Simulation summary

PBEsol predicts that Hf4FeGa in P4/mcc has a lowest zone-centre optic mode frequency (negative when imaginary) of 68.43 cm^-1.

PBEsol predicts that Mg3HgN2O in P4/mmm has a lowest zone-centre optic mode frequency (negative when imaginary) of 106.9 cm^-1.

EAM (force field) gives Pt2PdFe9 in P4/mmm a lowest zone-centre optic mode frequency (negative when imaginary) of 73.37 cm^-1.

PET-OMAD-S+D3(BJ) (machine-learned potential) predicts that C4HAs5 in P21/c has a lowest zone-centre optic mode frequency (negative when imaginary) of 45.26 cm^-1.

SG4 predicts that CdZnSeTe in R3m has a lowest zone-centre optic mode frequency (negative when imaginary) of 33.62 cm^-1.

optPBE-vdW gives C28H20F4N6 in P2_1/m (under 3 GPa pressure) (remark: doubtful: the cell isn't fully relaxed) a lowest zone-centre optic mode frequency (negative when imaginary) of -33.36 cm^-1.

PBEsol predicts that CaCdZnSe3 in Imm2 has a lowest zone-centre optic mode frequency (negative when imaginary) of 31.00 cm^-1, an average ε∞ of 6.172 and a mean long-wavelength refractive index of 2.484.

GFN1-xTB (tight binding) gives Ga6As5Sb in P3m1 a lowest zone-centre optic mode frequency (negative when imaginary) of 25.23 cm^-1.